First-principles data

## Ni3Sn in P63/mmc
LDA results
remark: doubtful
density of states within about 0.2 eV of the Fermi level: 0.570 states/eV per atom